First-principles data

PBEsol gives yttrium orthoniobate [Cmmm] a bulk modulus of 182 GPa.
LAK predicts that LaAgSe2 [P2/m] (remark: doubtful: it includes the strain energy of another functional's geometry) has a formation energy of -1.48 eV/atom.
HSE06 gives Mg2Hg2S3Se [P3m1] a computed band gap of 1.16 eV.
vdW-DF-C09 gives Hg2Zn3SSe4 [R3m] (+3.6% biaxial strain in the (11-20) plane) a volume of 24.8 Å³/atom.